Calculated properties

α-cristobalite SiO2(101) with a single-silanol density of 4.9 nm⁻², gain peak (mostly the Mo-H stretch of MoH bonded to three Cl and O) in the infrared difference spectrum (after less before, reacting groups only, field normal to the surface, 20 cm-1 line width) of the step O-MoCl4* + SiH4 → O-MoHCl3* + SiH3Cl (earlier: MoCl5 binds at O-H and loses Cl as HCl), A_cell = 1.6 nm² by r²SCAN+rVV10 (remark: such values missed their lab check in r2SCAN+rVV10; noisy force constants; the product may have lower forms) -> harmonic wavenumber 1993 cm-1
corundum (Al2O3), tungsten substitutional on aluminum (W_{Al}), spin-polarized, total moment 1 μB at charge state +2 and 2 μB at charge state +1 by DFT-HSE06 (remark: a lower state was found) -> mass-weighted displacement ΔQ between the charge states (+2/+1) 1.11 amu^½ Å, largest displacement of an atom between the charge states (+2/+1) 0.12 Å
diffusion of the pair of substitutional Sn and a vacancy on Al sites along the (112)[1-10] symmetric tilt grain boundary in θ-CuAl2 by DFT-PBEsol (remark: not checked against measurements) -> segregation energy from the same defect in bulk CuAl2 (negative if bound) -1.17 eV
Hf0.5Zr0.5O2 (polar orthorhombic Pca2₁) doped with Sr on 3.12% of the cation sublattice and charge-balanced by vacancies on 1.56% of O sites, epitaxially strained to the (001) plane of the polar phase at +3% biaxial strain, in its own lowest-energy orientation, single Zr16Hf15SrO63 SQS by HSE06 on r²SCAN+rVV10 geometries (remark: not checked against measurements) -> highest filled level relative to the polar Pca21 film's (aligned at the anions) -0.12 eV, lowest empty level relative to the polar Pca21 film's (aligned at the anions) 0.11 eV
GaN, lithium–lithium complex (Li_{Ga}–Li_{i}), charge 0, spin 1/2, about Cs symmetry, nucleus: Li with 4 N at 1.85 to 2.29 Å, 1 Li at 2.03 Å and 3 Ga at 2.47 to 2.58 Å, part of the defect, 3.11 Å from the atom with the most spin by DFT-HSE06 -> isotropic ⁷Li hyperfine coupling a 1.97 MHz, axial ⁷Li hyperfine coupling b (A∥ = a + 2b) 0.77 MHz, quadrupole coupling eQVzz/h of ⁷Li -0.41 MHz, field-gradient asymmetry η 0.52, net spin on the atom (in its Voronoi cell) -0.001 electrons
Ti-doped tetragonal Hf0.75Zr0.25O2 (P42/nmc) with 6.25% of the cation sites substituted, stress-free, Hf23Zr7Ti2O64 SQS supercell, one configuration by r²SCAN+rVV10 -> volume per cation site 33.13 Å³
ceria (ceric oxide), substitutional copper on the cerium site by DFT-HSE06 (remark: less sure for a partly filled d or f shell; r2SCAN misplaces the host's 4f levels; an unsure finite-size correction; the host's gap may be too narrow; this method missed its lab check) -> transition level above valence band (+5/+4) 1.09 eV, transition level below conduction band (+5/+4) 2.53 eV
interstitial Si near the interface of Si4O5N2 on Si(001), 0.3 Å into the amorphous Si4O5N2 from interface 1, bonded to 1 N + 3 Si at charge +2, bonded to 1 O + 2 Si at charge -2 by DFT-HSE06 (remark: one site in one model; a metastable level; includes a wider rearrangement of the stack; the defect moves or rebonds away from this site; not converged with the cell's size; this method missed its lab check) -> transition level above valence band of Si (+2/+1) 0.28 eV, transition level below conduction band of Si (+2/+1) 0.85 eV, transition level above valence band of amorphous Si4O5N2 (+2/+1) 2.76 eV, transition level below conduction band of amorphous Si4O5N2 (+2/+1) 3.24 eV
amorphous Ga-Zn-O with Ga:Zn = 1:1, O atom (neighbours Ga at 1.88 Å (which has 4 O), Ga at 1.92 Å (4 O), Ga at 1.98 Å (4 O); 1.92 Å from the defect) at an O vacancy (charge +2; the missing O was bonded to 2 Ga and 2 Zn; nearest metals Ga at 1.8 Å, Ga at 2.4 Å, Zn at 2.5 Å, Zn at 2.8 Å and Zn at 2.8 Å), convolved with a 1 eV broadening function, energies calibrated on the observed peak of ZnO by r²SCAN with a full core hole (remark: such values missed their lab check; a learned potential made the glass; includes a lasting rearrangement of the glass) -> onset of the O K-edge absorption (where the cross-section reaches 0.25 Mb) 532.58 eV, centroid of the O K-edge absorption (over 528 to 548 eV) 538.47 eV, peak energy of the O K-edge absorption (1st of 3 peaks) 533.8 eV, peak energy of the O K-edge absorption (2nd of 3 peaks) 535.3 eV, peak energy of the O K-edge absorption (3rd of 3 peaks) 541.1 eV
GaAs (F-43m) with a substitutional calcium concentration of 1.4×10²¹ cm⁻³ (6.25% of the gallium sublattice), neutral dopants in a periodic supercell, undoped r2SCAN lattice parameters, without SOC by TASK on r²SCAN geometries (remark: not checked against measurements) -> Fermi level below the valence band edge 0.241 eV, Fermi level below the conduction band edge 1.826 eV
clean NiAl(110), Pt atom (in a molecule with no bond to the surface; bonded to 8 C) of intact adsorbed Pt(MeCp)Me3, adsorbed at an areal density of 1.08/nm² by PBEsol ΔSCF on r²SCAN+rVV10 geometries (remark: its lab check passed, but had no case like this; its calibration, in a metal, may not carry over; a charge-transfer final state, so the main line may lie higher; less sure for a transition metal in a compound) -> core-level Pt 4f7/2 binding energy (from the Fermi level, calibrated to one measured line) 73.18 eV
amorphous WO3 network, reaction W-O + NH3 → W-NH2 + H-O of one molecule with one W-O bond, at one 1.69 Å bond picked as typical, with the attacked W bonded to 6 O, and the leaving O to 1 W, at the transition state by r²SCAN+rVV10 (remark: a learned potential made the glass; its cells are open ones, with large voids; the attacked bond doesn't fully break) -> Bader charge of the attacked W 2.97 e, Bader charge of the leaving O -1.02 e, Bader charge of the molecule's N -1.25 e, Bader charge of the transferred H 0.62 e
tetragonal (P42/nmc) Hf0.5Zr0.5O2 with La on 6.25% of the cation sites, compensating vacancies on 1.56% of the O sites and uncompensated vacancies on 1.56% of the O sites, stress-free, one quasi-random Hf15Zr15La2O62 cell by DFT (LDA) (remark: the same calculation in r2SCAN+rVV10 missed its lab check; the tetragonal cell is distorted, and is tetragonal only on average) -> energy relative to the polar Pca21 phase 0.7 meV per formula unit
protonolysis reaction TiBr4(g) + CH3SH(g) → Ti(CH3S)Br3(g) + HBr(g) by r²SCAN-D4//ωB97X-D3(BJ) (remark: the same calculation in ωB97M-V missed its lab check on activation energies) -> activation enthalpy at 298 K (from separated reactants, singlet path) 60.4 kJ/mol
solid Ca(C11H14F6NO3)2 (C11H14F6NO3 has SMILES CCOCCOCCN=C(C=C([O-])C(F)(F)F)C(F)(F)F), molecular crystal, P21, Z = 4 (primitive cell), model packing from the Ba analogue, not an observed structure by rev-vdW-DF2 -> mean Ca-O bond length 2.520 Å, mean Ca-N bond length 2.770 Å, shortest intermolecular C-H contact 2.55 Å, shortest intermolecular F-H contact 2.26 Å, shortest intermolecular H-H contact 2.05 Å, shortest intermolecular Ca-C contact 4.06 Å
[Zr(OH)4(H2O)2](aq) + C6H5NO2 ⇌ [Zr(C6H4NO2)(OH)3(H2O)](aq) + 2 H2O, ligand, in any protonation state: picolinate by LC-ωPBE-D3(BJ)/SMD//B3LYP-D4 with no outer waters (remark: not checked against measurements, and ωB97M-V/SMD's mean absolute error on binding constants is 9.3 log units) -> log10 of the equilibrium constant at 25 °C 10.1
gaseous GeCl3(NSi2H6), name: trichloro(disilylamino)germane by G0W0@ωB97X-D3(BJ)//ωB97X-D3(BJ) -> binding energy of occupied level 13 (counted from the highest, with levels of like energy grouped) 17.2 eV, binding energy of occupied level 14 (counted from the highest, with levels of like energy grouped) 18.9 eV, binding energy of occupied level 15 (counted from the highest, with levels of like energy grouped) 18.9 eV
Pt(111) (clean surface), ordered monolayer of the alkyne C8H6 (R-C≡CH → RCC* + ½ H2, R = phenyl), coverage 4.28 molecules nm⁻², 2 per surface cell by rev-vdW-DF2 (remark: not checked against measurements) -> reaction energy per molecule (from the uncoated surface and the gas, negative if favourable) -1.63 eV, reaction energy per area (from the uncoated surface and the gas, negative if favourable) -7.0 eV/nm², work function of the uncoated surface 5.98 eV
gaseous MnCp(C2Me2), name: (2-butyne)(cyclopentadienyl)manganese by ωB97M-V//ωB97X-D3(BJ) (remark: not checked against measurements; a ground state's spin is unsure) -> adiabatic electron affinity 0.08 eV
ZnO, molybdenum substitutional on zinc (Mo_{Zn}), charge +3, spin 1/2, about Cs symmetry, nucleus: O with 1 Mo at 1.96 Å and 3 Zn at 2.09 to 2.13 Å, 1.96 Å from the atom with the most spin by DFT-HSE06 -> principal ¹⁷O hyperfine value (smallest in size) 7.01 MHz, principal ¹⁷O hyperfine value (middle in size) 9.21 MHz, principal ¹⁷O hyperfine value (largest in size) -22.6 MHz, core-polarization part of the isotropic ¹⁷O hyperfine coupling 6.01 MHz
amorphous In2O3, O atom (neighbours In at 2.12 Å (which has 6 O), In at 2.13 Å (5 O), In at 2.17 Å (6 O), In at 2.17 Å (6 O)), defect-free, quenched sample 6, 1 eV broadening, energy scale calibrated to ZnO's measured peak by LAK with a full core hole on r²SCAN geometries (remark: such values missed their lab check; a learned potential made the glass) -> onset of the O K-edge absorption (where the cross-section reaches 0.25 Mb) 531.98 eV, centroid of the O K-edge absorption (over 528 to 548 eV) 538.57 eV, peak energy of the O K-edge absorption (1st of 3 peaks) 533.5 eV, peak energy of the O K-edge absorption (2nd of 3 peaks) 537.6 eV, peak energy of the O K-edge absorption (3rd of 3 peaks) 539.2 eV
interstitial O2 in an amorphous In–Ga–Zn oxide with atomic ratio In:Ga:Zn = 1:3:2, mean over near-void sites by HISS (remark: a learned potential made the glass; not checked against measurements; it may sooner change its charge at most sites; a lower hop is often missed; one hop doesn't show how mobile it is; the sites that gave a value needn't be typical) -> lowest single-hop barrier (charge 0, O2 moves to another place) 1.91 eV
Si(001)-(2×1):H surface (termination intact outside the sites involved), band of the Ge-B stretch of BH2 bonded to Ge and Si (mixed with the Si-B stretch of BH2 bonded to Ge and Si; one mode per cell) at the reacting site after the step B2H6(g) → BH3* + BH3(g) (at the two atoms of one dimer (bare Si and bare Ge)), A_cell = 2.4 nm² by DFT-PBEsol (remark: the product may have lower forms) -> mean length of the stretching bonds 2.110 Å
initially bare cubic TaN(100), after replacing 2.6 N per nm² by 3 F each, removal of one surface atom as TaF5(g), 0.77 nm² cell by r²SCAN+rVV10 (remark: not checked against measurements; an upper bound; r2SCAN+rVV10's magnetism here may be an artefact; the starting surface has a lower form) -> removal energy (at the easiest site found, with any ligands taken from the surface) 4.11 eV